Compound & System & Functional & Remark & Result \\
\hline
amorphous HfO2 with 6.7 OH per nm² & reaction [C4H10O3Si]H* + Hf(NMe2)4 → [C4H10O3Si]Hf(NMe2)3* + HNMe2 (Hf(NMe2)4 = tetrakis(dimethylamido)hafnium) at a full inhibitor layer of butyltrihydroxysilane (bound by Si(nBu)(OH)3 + OH* → SiC4H11O3* + H2O; 4.2 per nm²), 1.19 nm² cell, gas at 10 Pa & transition-state theory on optB88-vdW//r2SCAN+rVV10 & not checked against measurements; one patch of a glass that a learned potential made; the reference layer relaxed to a lower form; with estimated vibrations & log10 of the net turnover frequency in s⁻¹ at 150 °C, neglecting competing reactions 1.3; log10 of the net turnover frequency in s⁻¹ at 250 °C, neglecting competing reactions -0.1; log10 of the net turnover frequency in s⁻¹ at 350 °C, neglecting competing reactions -1.0 \\
Si0.5Ge0.5(100), with OH on each dimer's Si and H on its Ge, on alternate sides of the row & MoF6 adsorbed, 1.22 nm² cell & rev-vdW-DF2//r2SCAN+rVV10 & not checked against measurements; an electron probably moves on adsorption; one random arrangement of the alloy & adsorption energy for molecular (undissociated) adsorption, negative if favorable -0.92 eV \\
c(2×2)-Cl phase on Cu(100), half a monolayer in the fourfold hollow sites & reaction MoO2Cl2 → MoO2Cl2 (which only trades Cl with the surface, and is left with no bond to it), 10 Pa gas pressure, 1.01 nm² cell & transition-state theory on optB88-vdW//r2SCAN+rVV10 & r2SCAN+rVV10 missed its lab check on sticking probabilities; a higher saddle may lie on the way; a product has no bond to the surface, and might desorb; the product can fall back, so it assumes a further step that takes 1 s; the saddle may be that of another motion & log10 of the net turnover frequency in s⁻¹ at 150 °C, neglecting competing reactions -7.6; log10 of the net turnover frequency in s⁻¹ at 250 °C, neglecting competing reactions -8.6; log10 of the net turnover frequency in s⁻¹ at 350 °C, neglecting competing reactions -9.2; log10 of the net turnover frequency in s⁻¹ at 450 °C, neglecting competing reactions -9.6 \\
p(2×2) asymmetric-dimer structure of clean Ge(100) & reaction Si3H8 → SiH(SiH3)2* + H*, 1.28 nm² supercell & rev-vdW-DF2//r2SCAN+rVV10 & not checked against measurements & reaction energy to the adsorbed products, relative to the separated reactants -1.66 eV \\